* L12 Mn₃Sb in Pm-3m, cubic, (111) slab, 4.3 Å film: DFT-LDA vacuum work function 4.3 eV
* Ir₂RuW₃ in P4/mmm, tetragonal, (110) slab, 7.8 Å film: HISS vacuum work function 4.9 eV
* Mo₂W₅Nb in C2/m, monoclinic, neutral W vacancy (next to 2 Nb and 6 W), 24-atom cell, from the pure elements: DFT (PBEsol) defect formation enthalpy ΔHf 4.0 eV
* Nb₃S₄ in P6₃/m, hexagonal, S-site Br (6-fold site), 6.25% Br: r²SCAN+rVV10+SOC mean density of states in a window of roughly ±0.4 eV centred on EF 0.385 states/eV per atom